Calculated properties

## Ni2Ce3B2N3(101) surface in I4/mmm, N-terminated, with Ce and Ni beneath and, on the other side, Ce-terminated, with Ni beneath
r²SCAN results
mean surface energy γ: 1.94 J/m^2
azimuthally averaged mean surface stress (tensile > 0): 0.2 N/m

## Hf7CeO16(011) surface in P1, terminated by half a layer of O, with O and 2 O beneath and, on the other side, terminated by half a layer of O, with O, O and O beneath
r²SCAN results
mean surface energy γ: 1.30 J/m^2
azimuthally averaged mean surface stress (tensile > 0): 3.7 N/m

## CuGaSeS in Cc, (11-1) surface, ending in S over Ga and, on the other side, ending in Cu over S and Cu
r²SCAN results
mean surface energy γ: 0.54 J/m^2
azimuthally averaged mean surface stress (tensile > 0): -0.3 N/m

## ordered FeSe1.5S0.5(100) surface in Pm, Se-terminated, with Fe beneath
r²SCAN results
mean surface energy γ: 1.37 J/m^2
azimuthally averaged mean surface stress (tensile > 0): 1.6 N/m

## Cu3YbBa2O7(001) surface in Pmmm, Cu-terminated, with 2 O beneath and, on the other side, Ba-terminated, with O beneath
r²SCAN results
mean surface energy γ: 0.75 J/m^2
azimuthally averaged mean surface stress (tensile > 0): 1.7 N/m

## WTiO4(001) surface in P2/m, O-terminated, with Ti, O, O, Ti, O, O and W beneath and, on the other side, O-terminated, with Ti, O, O and W beneath
r²SCAN+U results
mean surface energy γ: 1.01 J/m^2
azimuthally averaged mean surface stress (tensile > 0): 0.1 N/m

## ScPtBi in F-43m, (111) surface, ending in Bi over Pt and, on the other side, ending in Sc over Pt
r²SCAN results
mean surface energy γ: 1.32 J/m^2
azimuthally averaged mean surface stress (tensile > 0): 1.1 N/m

## In4IrBa(100) surface in Pmma, In-terminated, with In and BaIrIn beneath and, on the other side, In-terminated, with BaIrIn beneath
r²SCAN results
mean surface energy γ: 0.95 J/m^2
azimuthally averaged mean surface stress (tensile > 0): -0.1 N/m

## Ni3Fe(20-1) surface in C2/m, Fe-terminated, with Ni beneath and, on the other side, Ni-terminated, with Ni and Ni beneath
r²SCAN results
mean surface energy γ: 2.49 J/m^2
azimuthally averaged mean surface stress (tensile > 0): 1.9 N/m

## palladium(II) selenide(100) surface in P4_2/m, Pd-terminated, with 2 Se beneath and, on the other side, terminated by 2 Se, with Pd beneath
r²SCAN results
mean surface energy γ: 0.84 J/m^2
azimuthally averaged mean surface stress (tensile > 0): 0.2 N/m

## CuNiBaAs2(103) surface in I-4m2, Ni-terminated, with As beneath and, on the other side, Cu-terminated, with As beneath
r²SCAN results
mean surface energy γ: 0.56 J/m^2
azimuthally averaged mean surface stress (tensile > 0): 0.4 N/m

## Lu2Ba3O7(105) surface in I4/mmm, terminated by 4 O (out of 5 O), with Ba beneath and, on the other side, terminated by O (out of 5 O), with Ba beneath
r²SCAN results
mean surface energy γ: 0.83 J/m^2
azimuthally averaged mean surface stress (tensile > 0): 0.2 N/m

## ZrTbSb(101) surface in I4/mmm, Sb-terminated, with Zr beneath and, on the other side, Tb-terminated, with Zr beneath
r²SCAN+rVV10 results
mean surface energy γ: 1.66 J/m^2
azimuthally averaged mean surface stress (tensile > 0): 1.7 N/m

## Ti2PtAuAl2 in P-6m2, (10-10) surface, ending in AuAl over 2 Ti and, on the other side, ending in PtAl over 2 Ti
r²SCAN results
mean surface energy γ: 2.11 J/m^2
azimuthally averaged mean surface stress (tensile > 0): 4.1 N/m

## TaW in Cm, (100) surface, ending in TaW over 2 W and, on the other side, ending in 2 Ta over 2 W
r²SCAN results
mean surface energy γ: 3.45 J/m^2
azimuthally averaged mean surface stress (tensile > 0): 2.2 N/m

## Zr3CN2(10-11) surface in P-3m1, Zr-terminated, with C beneath and, on the other side, N-terminated, with Zr and N beneath
r²SCAN results
mean surface energy γ: 2.21 J/m^2
azimuthally averaged mean surface stress (tensile > 0): 0.8 N/m

## Sn8NiLa4(100) surface in Pmm2, La2NiSn4-terminated, with La2Sn4 beneath and, on the other side, La2Sn4-terminated, with La2NiSn4 beneath
r²SCAN results
mean surface energy γ: 0.87 J/m^2
azimuthally averaged mean surface stress (tensile > 0): 0.9 N/m

## Zr4CN3(100) surface in Pm-3m, Zr2N2-terminated, with Zr2CN beneath and, on the other side, Zr2CN-terminated, with Zr2N2 beneath
r²SCAN results
mean surface energy γ: 1.58 J/m^2
azimuthally averaged mean surface stress (tensile > 0): 3.3 N/m

## C40 VSi2 in P6422, (10-11) surface, ending in Si over VSi and, on the other side, ending in 2 Si over Si
r²SCAN results
mean surface energy γ: 2.30 J/m^2
azimuthally averaged mean surface stress (tensile > 0): 1.9 N/m

## SnHgCuAgTe4(001) surface in I-4, terminated by 2 Te, with AgCu beneath and, on the other side, HgSn-terminated, with 2 Te beneath
r²SCAN+rVV10 results
mean surface energy γ: 0.58 J/m^2
azimuthally averaged mean surface stress (tensile > 0): 0.7 N/m

## LiCa2C3H(110) surface in P4/mbm, Li2H2-terminated, with Ca beneath and, on the other side, Ca-terminated, with C beneath
r²SCAN results
mean surface energy γ: 1.34 J/m^2
azimuthally averaged mean surface stress (tensile > 0): 0.5 N/m

## ordered Hg0.5Cd0.5Se(101) surface in I-42d, terminated by half a layer of Se, with Hg, Se and Cd beneath
r²SCAN+rVV10 results
mean surface energy γ: 0.45 J/m^2
occupied surface-state energy relative to the VBM: 0.34 eV
azimuthally averaged mean surface stress (tensile > 0): 0.3 N/m

## In3CuPd2La3(0001) surface in P-62m, La3Cu-terminated, with Pd2In3 beneath and, on the other side, Pd2In3-terminated, with La3Cu beneath
r²SCAN results
mean surface energy γ: 1.23 J/m^2
azimuthally averaged mean surface stress (tensile > 0): 0.5 N/m

## Y5Ge6(001) surface in Cmmm, Y2Ge4-terminated, with Y3Ge2 beneath and, on the other side, Y3Ge2-terminated, with Y2Ge4 beneath
r²SCAN results
mean surface energy γ: 1.51 J/m^2
azimuthally averaged mean surface stress (tensile > 0): 1.3 N/m